Simulation summary

hydroxylated monoclinic HfO2(001), with 7.6 bridging OH per nm², recoil ejection of O from the surface, kick along the outward normal to the O atom, which has 3 O-Hf bonds to the surface and lies 2.22 Å below the highest atom, 1.06 nm² cell at 0 K by DFT (r2SCAN) (remark: not checked against measurements) → single-point removal energy of neutral O with no geometry optimization 9.90 eV